cubic Ni1 V2 (Fm3̄m)
functional: AM05
lowest optical phonon frequency at Γ (imaginary shown as negative): 221.2 cm^-1

Cs2KLiCl4 (P4mm)
functional: PET-OMat-S (machine-learned potential)
lowest optical phonon frequency at Γ (imaginary shown as negative): 22.84 cm^-1

MoSi2-type Hf₂Cu, +0.8% biaxial strain parallel to (001)
functional: PBEsol
lowest optical phonon frequency at Γ (imaginary shown as negative): 125.8 cm^-1

trigonal C2 Ta1 W1 (P3̄m1)
functional: PBEsol
lowest optical phonon frequency at Γ (imaginary shown as negative): 131.1 cm^-1

wurtzite HgTe (P6₃mc), -1.2% biaxial strain parallel to (112̄0)
functional: SevenNet-l3i5 (machine-learned potential)
lowest optical phonon frequency at Γ (imaginary shown as negative): 19.04 cm^-1

Ca3GeO (Pm-3m), on the lattice of Ca3PbO
functional: PBEsol
remark: doubtful
lowest optical phonon frequency at Γ (imaginary shown as negative): 78.75 cm^-1

InGa2N2As (P3m1)
functional: MACE-MPA-0 (machine-learned potential)
lowest optical phonon frequency at Γ (imaginary shown as negative): 67.46 cm^-1

monoclinic Ag1 Cu1 Pd2 (C2/m)
functional: EAM (force field)
lowest optical phonon frequency at Γ (imaginary shown as negative): 82.46 cm^-1

tetragonal In1 N4 Sc2 Y1 (P4/mmm)
functional: SevenNet-0 (machine-learned potential)
lowest optical phonon frequency at Γ (imaginary shown as negative): 123.5 cm^-1

KNbO3 (Amm2)
functional: PBEsol
lowest optical phonon frequency at Γ (imaginary shown as negative): -52.25 cm^-1
direction-averaged optical dielectric constant: 5.585
orientationally averaged refractive index in the long-wavelength limit: 2.363
observed: electronic permittivity 4.69, refractive index 2.3

rhombohedral Al1 Cd1 (R3̄m)
functional: r2SCAN
remark: doubtful: the k-mesh, or the interpolation on it, may be too coarse
lowest optical phonon frequency at Γ (imaginary shown as negative): 66.29 cm^-1

tetragonal Br1 Cl2 K3 (I4/mmm), +2% axial strain in the [110] direction
functional: PBEsol
lowest optical phonon frequency at Γ (imaginary shown as negative): 39.36 cm^-1